| Formula | Case | Method | Remark | Result |
|---|---|---|---|---|
| interstitial H in a stack of orthorhombic Hf0.5Zr0.5O2 between TiN(111) electrodes with 5.6 more O per nm² | 2.2 Å from the terminating plane of the electrode at interface 2, density per area 6.3×10¹³ cm⁻² | hybrid DFT (HSE06) | one site in one model; run without spin | Bader electrons gained by the electrode from the defect -0.39; Bader charge of the H atom -0.52 e |
| interstitial B in a stack of monoclinic ZrO2(010) between TiN(001) electrodes with 5.5 extra O per nm² | 1.2 Å from the terminating plane of the electrode at interface 1, density per area 9.2×10¹³ cm⁻² | LAK | one site in one model | Bader electrons gained by the electrode from the defect 1.57; Bader charge of the B atom 2.40 e |
| O vacancy in amorphous Al2O3 stack with Mo(110) electrodes | distance to the outermost electrode plane 2.5 Å, interface 2, neighbours: 2 Al, 1 Mo, sheet density 8.9×10¹³ cm⁻² | hybrid DFT (HSE06) | one site in one model | Bader electrons gained by the electrode from the defect 0.38 |
| F on O's site in a stack of amorphous HfO2 between TiN(111) electrodes with 5.2 more O per nm² | 1.9 Å from the electrode's outer plane at interface 1, at a site bonded to 1 Hf + 3 Ti, 8.6×10¹³ per cm² | hybrid DFT (HSE06) | one site in one model; the defect moves or rebonds away from this site; run without spin; unstable Bader basins | Bader electrons gained by the electrode from the defect 0.10; Bader charge of the F atom -0.85 e |
| interstitial O in a stack of amorphous HfO2 between W(110) electrodes with 6.2 more O per nm² | 1.4 Å from the electrode's outer plane at interface 2, 8.8×10¹³ per cm² | DFT-PBEsol | one site in one model | Bader electrons gained by the electrode from the defect -0.94; Bader charge of the O atom -1.22 e |
| Ti_Al in an amorphous-Al2O3 stack with TiN(001) electrodes on both sides | interface 1, 2.0 Å from the electrode's outermost plane, site with 4 O neighbours, 8.6×10¹³ per cm² | LAK | one site in one model; the defect moves or rebonds away from this site | Bader electrons gained by the electrode from the defect 0.02; Bader charge of the Ti atom 2.03 e |
| F_O in the Ti3AlC(001)/m-HfO2(001)/Ti3AlC(001) stack | interface 1, m-HfO2 side, 8.6 Å from the electrode's surface plane, site bonded to 3 Hf, 7.5×10¹³ /cm² | LAK | one site in one model; unstable Bader basins | Bader electrons gained by the electrode from the defect 0.13; Bader charge of the F atom -0.82 e |
| substitutional Al_Hf in the a-HfO2-based stack between TaN(001) electrodes, O excess 4.8 nm⁻² | distance to the outermost electrode plane 2.7 Å, interface 1, neighbours: 1 N, 6 O, sheet density 8.0×10¹³ cm⁻² | LAK | one site in one model | Bader electrons gained by the electrode from the defect -0.42; Bader charge of the Al atom 2.58 e |